First-principles data

When the (113) facet of AsGaNi6 [P4/mmm, no. 123] is calculated with r2SCAN, the γ_surf is 1.81 J/m2.